First-principles data

- amorphous As2Se3, one CO molecule, at one cell's bottleneck, centred 2.23 Å from the nearest atom of the undisturbed glass, closest contact C to Se 3.00 Å, at the transition state: r2SCAN+rVV10 (remark: a learned potential made the glass; a lower path may be missing) net AIM charge on the molecule -0.10 e, guest molecule bond length 1.141 Å, maximum displacement magnitude among the glass matrix atoms 2.30 Å, strain energy of the glass network 0.73 eV